Formula	Space group	Theory	Formation enthalpy [eV/atom]
Be4Cu4NiTl	P4/nmm	r²SCAN	-0.09
Ga2GeP4Zn	I-42m	HSE06	-0.40